Simulation summary

Ni3Pt (space group R-3m), strained +3% in shear between [1-100] and [0001]
functional: r²SCAN
mean distance to the nearest neighbour: 2.467 Å
shortest distance from Ni to its first shell of neighbours: 2.419 Å
longest distance from Ni to its first shell of neighbours: 2.664 Å

AlBN2 (space group R3m), +0.75% uniaxial strain along [0001]
functional: r²SCAN
remark: without LO-TO splitting
highest zone-center phonon frequency: 1152 cm⁻¹